Task: estimate the PBEsol result for HfSn2SiO8 (space group Pmmm, no. 47) (-1% biaxial strain in the (001) plane).
Answer: electron effective mass 0.30 m₀